DFT results

Calculations on the gas-phase reaction between MoO2F2 and Si2H6 yielding the addition product MoO(SiH3O)(SiH3)F2 with PW6B95-D3(BJ)//ωB97X-D3(BJ) (remark: not checked against measurements) yield a reaction enthalpy at 298 K of -65.1 kJ/mol.

With rev-vdW-DF2, we obtain for NiCp adsorbed on Al/Ni-terminated NiAl(110) precovered with 12.8 Al per nm² (0.94 nm² cell) (remark: this method missed its lab check on clean surfaces) a formation energy (against Ni(s), CH4(g) and H2(g)) of 4.22 eV and a change in adsorption energy from the clean surface (positive if weaker) of -0.74 eV.

Calculations on an O atom (bonded to 3 Ga; 3.17 Å from the defect) at an O vacancy holding one H (charge +1; as H on metal; the missing O was bonded to 1 In and 3 Ga; nearest metals Ga at 2.0 Å, In at 2.3 Å, Ga at 2.4 Å, Ga at 2.9 Å and In at 3.6 Å) in amorphous indium gallium oxide with an atomic In:Ga ratio of 1:5 with r2SCAN meta-GGA (remark: not checked against measurements; a learned potential made the glass; without the cell's charged background, about 0.2 eV higher per unit of positive charge; with the core hole its sign may differ) yield an initial-state O 1s binding-energy shift (relative to its element's mean in the defect-free film) of 0.17 eV and an initial-state O 1s binding-energy shift (relative to the same atom without the defect) of -0.17 eV.

With rev-vdW-DF2, we obtain for CF3C(O)CC(CF3)O(ads) → CC(CF3)O(ads) + CF3CO(ads) on Rh(111) a C-C distance in the transition state (breaking bond) of 1.95 Å, a magnitude of the transition state's imaginary frequency (rigid slab) of 354 cm-1, a net Bader charge on the adsorbate in the transition state of -1.08 e and a zero-point correction to the forward barrier of -0.09 eV.

Calculations on I_Al in Al3Ti(110) (Al-terminated, top-plane site) (I relaxes off the site) with BEEF-vdW on rescaled rev-vdW-DF2 geometries (remark: the same calculation in rev-vdW-DF2 missed its lab check on pure metals) yield a substitution energy (I taken from gaseous HI minus ½ H2, Al returned to solid Al) of -0.54 eV and a segregation energy (from the like site 5.4 Å deep, negative if this site is favored) of -2.72 eV.

Calculations on the reaction N2H4* → 2 NH2* on Ru(0001) precovered with 1.9 (EtCp) per nm² (1.59 nm² cell) with rev-vdW-DF2 (remark: not checked against measurements) yield a reaction energy (each species adsorbed separately) of -1.83 eV.

With r²SCAN ΔSCF, we obtain for the nearest metal to an H on metal at an O vacancy holding one H (charge -1; with two electrons trapped on metals) in a-InGaZnO4 cooled at a rate of 3 × 10¹² K/s (remark: not checked against measurements; a learned potential made the glass; without the cell's charged background, about 0.2 eV higher per unit of positive charge; most sites may ionize in a larger cell; some sites include a lasting rearrangement of the glass; most sites are probably less stable than at charge +1) a core-level Ga 2p binding-energy shift (relative to its element's mean in the defect-free film, mean over 6 sites where that is Ga) of -0.16 eV, a core-level Ga 2p binding-energy shift (relative to its element's mean in the defect-free film, lowest of 6 sites where that is Ga) of -0.63 eV and a core-level Ga 2p binding-energy shift (relative to its element's mean in the defect-free film, highest of 6 sites where that is Ga) of 0.16 eV.

With PBEsol ΔSCF on r²SCAN geometries, we obtain for an Al atom (bonded to 12 Ti at 2.82 to 3.06 Å; 4.1 Å into the electrode from the electrode's outer plane) in a stack of Ti3AlC(001)/m-HfO2(001)/Ti3AlC(001) MIM structure (remark: atoms' shifts narrowly missed their lab check; one small model of the interface; the stack's own moments are left out; the frozen core made Al's shifts 12% off in test molecules) a core-level Al 2p binding-energy shift (relative to the mean line inside the electrode) of 0.06 eV, an initial-state part of the Al 2p shift (relative to the mean line inside the electrode) of 0.06 eV and a final-state (screening) part of the Al 2p shift (relative to the mean line inside the electrode) of 0.00 eV.